Simulation summary

| crystal | space group | system | method | result |
|---|---|---|---|---|
| Pt2CuZn | P4/mmm | - | r²SCAN | density 15.62 g/cm³; mean distance to the nearest neighbour 2.647 Å; lattice constant a 3.971 Å; lattice constant c 3.500 Å; mean distance from the Zn site to its 12 nearest neighbours 2.700 Å |
| Al2Sc6CN | No. 225 | +2.4% [111] uniaxial strain | HSE | calculated band gap 0.00 eV |
| La2AgCu | Amm2 | - | SG4 | density of states within about 0.2 eV of the Fermi level 0.927 states/eV per atom; mean Fermi velocity 2.607 10⁵ m/s |
| GaPtRhMn | No. 216 | - | AM05 | magnetic moment 1.13 μB per atom |